Calculated properties

[rVV10] iridium nickel silicide IrNiSi4 (R-3m, #166), under an applied pressure of 2 GPa: density of electronic states g(E) within roughly 0.2 eV on either side of the Fermi level = 0.223 states/eV per atom
[DFT (PBEsol)] WSb (P63/mmc): theoretical band gap = 0.0 eV
[DFT (PBEsol)] GaAl7 (Cmmm), -3% uniaxial strain along [010], other dimensions held (remark: doubtful: the k-mesh, or the interpolation on it, may be too coarse): average distance from each atom to its closest neighbor = 2.747 Å, shortest Al nearest-neighbour distance = 2.740 Å, longest Al–neighbour distance in the first coordination sphere = 2.868 Å
[PET-MAD-S 1.6 (machine-learned potential)] intermetallic W2Mo (Fmmm, #69), uniaxially strained by +1.5% along [010]: volume per atom = 16 A^3/atom
[GW (G0W0 from PBE)] gallium vanadium carbide GaVC2 (P63mc, #186): theoretical band gap = 0.8 eV
[DFT (PBE)] Hf6CN5 (C2/m, #12), uniaxially strained by -0.8% along [100]: density of electronic states g(E) within roughly 0.4 eV on either side of the Fermi level = 0.267 states/eV per atom, energy relative to the unstrained structure = 1.235 meV atom⁻¹, uniaxial tensile stress (negative in compression) = -4.081 GPa
[optB88-vdW] barium strontium ruthenium oxide BaSr2Ru3O9 (P4/mmm, #123): density of electronic states g(E) within roughly 0.4 eV on either side of the Fermi level = 0.621 states/eV per atom, spin polarization around the Fermi energy = -1.48 %, maximum spin magnetic moment on a single atom = 1.233 Bohr magnetons
[PW91] CsCl-type HfRu, (110) in-plane biaxial strain of -3%: density of electronic states g(E) within roughly 0.2 eV on either side of the Fermi level = 0.241 states/eV per atom, energy relative to the unstrained structure = 35.50 meV atom⁻¹, avg. in-plane stress (+ = tension) = -11.64 GPa
[rigid-ion Morse (force field)] CoSnO3 (cobalt metastannate) (R-3, #148) (remark: not the ground state): volume per atom = 11 A^3/atom
[r²SCAN+rVV10] ordered Sn0.5Ge2.5N4 (R-3m, #166), (11-20) in-plane biaxial strain of -1.6%: theoretical band gap = 2.0 eV
[DFT (PBE)] Ag2SnCl6 (Fm-3m): theoretical band gap = 1.7 eV
[SCAN] CsCl-type NiMn: density of electronic states g(E) within roughly 0.4 eV on either side of the Fermi level = 0.591 states/eV per atom, maximum spin magnetic moment on a single atom = 3.640 Bohr magnetons
[HSE06@PBE] ordered In0.25Ga0.25Al0.5N (Cm, #8): theoretical band gap = 3.1 eV
[r2SCAN meta-GGA] RuCoSi4 (R-3m), at 10 GPa (remark: doubtful: the average over energy may be far from the value at the Fermi level itself, and can even change the other way): density of electronic states g(E) within roughly 0.2 eV on either side of the Fermi level = 0.275 states/eV per atom
[DFT (PBEsol)] ordered Ta0.2Nb0.8P (P-6m2, #187), (0001) in-plane biaxial strain of +1%: volume per atom = 16 A^3/atom
[DFT (PBEsol)] strontium zirconium ruthenium oxide Sr2ZrRuO6 (C2/m, #12), uniaxially strained by +1.5% along [100]: longest Ru–neighbour distance in the first coordination sphere = 1.981 Å, mean transverse strain ε_trans = -0.463 %